Calculated properties

At the DD-r2SCAN level, a Zn substitutional on B in cubic BAs (lowest formation energy configuration for each q) (remark: not checked against measurements) shows a charge-state -1 relaxation volume, Fermi level pinned to the valence band edge of 14.2 Å3, a relaxation volume at charge -1, Fermi level at the bottom of the conduction band of 15.3 Å3, a biaxial strain coefficient of the formation energy ((001) plane, tensile strain positive) in charge state -1, Fermi energy at the valence-band maximum of -198 meV/% and a strain derivative of the defect formation energy under uniaxial tension along [110], charge state -1, Fermi level at the VBM of -97 meV/%. At the PW6B95-D3(BJ)//ωB97X-D3(BJ) level, the initial complex formed between GaF3 and HBr in the gas phase before protolytic cleavage to GaBrF2 and HF (singlet state) (remark: not checked against measurements) shows an enthalpy relative to the separated reactants at 298 K of -43.6 kJ mol⁻¹. According to PBEsol, Zr substituting for Ni at the Σ5 (210)[001] symmetric tilt grain boundary in CsCl-type NiAl (1 Zr atom per 0.37 nm² of GB, loaded normal to the GB at 0 K, lateral dimensions fixed, 88-site bicrystal, minimum width 5.7 Å, GB spacing 14 Å, strain relative to the clean bicrystal length, tension positive) (remark: not fully relaxed; a rearranged structure's, as it has already given way in part) has a normal stress at 18.75% strain of 10.2 GPa, a normal stress at 19.5% strain of 10.1 GPa, a normal stress at 21% strain of 10.3 GPa, a normal stress at 24% strain of 9.9 GPa and a normal stress at 27% strain of 10.1 GPa. At the binary-encounter-Bethe (BEB) theory on G0W0 levels//ωB97X-D3(BJ) level, gaseous NiCl2(NMe3) (name: dichloro(trimethylamine)nickel) (remark: not checked against measurements) shows a total electron impact ionisation cross-section at 100 eV of 20.3 Å², a total electron impact ionisation cross-section at 200 eV of 16.8 Å², a total electron impact ionisation cross-section at 500 eV of 10.3 Å² and a total electron impact ionisation cross-section at 1000 eV of 6.38 Å². At the BEEF-vdW on rev-vdW-DF2 geometries level, an ordered monolayer of the carboxylic acid C12H22O2 (R-COOH → RCOO* + ½ H2, R = undec-10-enyl) on Al(111) (clean surface) (areal density 4.15 nm⁻², 2-molecule supercell) (remark: not checked against measurements; a thicker slab binds a little more weakly) shows an energy of reaction per attached molecule starting from the unfunctionalised substrate and the gas (negative if downhill) of -2.33 eV. At the HSE06 ΔSCF on r2SCAN+rVV10 geometries level, a C atom (in a molecule with no bond to the surface; bonded to 3 H and C; one of 6 alike) of intact adsorbed 2,2,6,6-tetramethyl-3,5-heptanedione (enol) on hydroxylated α-Al2O3(0001) termination with 15.3 μ-OH/nm² (θ = 0.73 nm⁻²) (remark: not checked against measurements) shows a core-level C 1s binding-energy shift (relative to C bonded to 3 H and C in gaseous Hthd, a mean over 6 such atoms) of -0.65 eV. According to LAK on r2SCAN geometries, an O atom (bonded to 1 In and 3 Zn; 3.38 Å from the defect) at an O vacancy holding one H (charge -1; as H on metal; the missing O was bonded to 2 In and 2 Zn; nearest metals Zn at 1.7 Å, In at 1.8 Å, Zn at 2.0 Å, In at 2.4 Å and In at 3.5 Å) in amorphous indium gallium zinc oxide with an atomic ratio of In:Ga:Zn = 2:1:3 (remark: such values missed their lab check; a learned potential made the glass; it may ionize in a larger cell; metals trap two of the electrons, and in HSE06 such forms are almost never as stable as charge +1; the sign means little, as η is near 1) has a ¹⁷O QCC (C_Q) of -2.54 MHz. According to binary-encounter-Bethe (BEB) theory on G0W0 levels//ωB97X-D3(BJ), gaseous TaO(OH)2 (name: dihydroxooxotantalum) (remark: not checked against measurements) has an electron-impact ionisation rate coefficient for Maxwellian electrons at kT = 2 eV of 3.3e-16 m³/s, an electron-impact ionisation rate coefficient for Maxwellian electrons at kT = 3 eV of 2.4e-15 m³/s, an electron-impact ionisation rate coefficient for Maxwellian electrons at kT = 5 eV of 1.4e-14 m³/s and an electron-impact ionisation rate coefficient for Maxwellian electrons at kT = 10 eV of 7.1e-14 m³/s.